DFT results

| Crystal | Case | Theory | Remark | Result |
|---|---|---|---|---|
| the gas-phase dissociative electron attachment e⁻ + InEt2(hmds) → InEt2 + hmds⁻ | hmds: bis(trimethylsilyl)amido | ωB97M-V//ωB97X-D3(BJ) | not checked against measurements | 0 K thermochemical threshold energy 1.10 eV |
| reaction Ru(tmm)(CO)3(g) + 1/3 Si3H8(g) → RuSi(s) + 2 C2H4(g) + 3 CO(g) + 1/3 H2(g) | tmm: trimethylenemethane | r2SCAN+rVV10//rev-vdW-DF2 | this method missed its lab check, putting depositions too far uphill | E_elec(products) − E_elec(reactants) 1.34 eV; thermodynamic driving force as ΔG of reaction at 200 °C, each gas at 1 bar -1.53 eV; thermodynamic driving force as ΔG of reaction at 300 °C, each gas at 1 bar -2.10 eV; thermodynamic driving force as ΔG of reaction at 400 °C, each gas at 1 bar -2.66 eV |
| Mg and Nb co-doped wurtzite GaN (8.33% and 4.17% of cation sites, respectively) | cell relaxed to zero stress, single Ga₄₂Mg₄Nb₂N₄₈ SQS, all units switched together via the layered hexagonal phase | r2SCAN+rVV10 | this method missed its lab check; real films switch at far lower fields | theoretical intrinsic coercivity from the steepest slope of the polarization-reversal path, forward 33.6 MV/cm; backward-switching intrinsic Ec, from the steepest gradient of the energy–polarization path 34.7 MV/cm |
| fourth transition state in the aqueous cleavage of the Si-Ge bond of SiH2(GeH3)-GeH3 (a cluster model of SiGe) by HF2⁻ | 3 further explicit waters, etchant at 1 mol/L, associative path; at this point: 2 H transfers | ωB97M-V/SMD//B3LYP-D4 | - | intrinsic atomic orbital partial charge on the central silicon atom 1.01 e; q_IAO(leaving Ge) -0.29 e |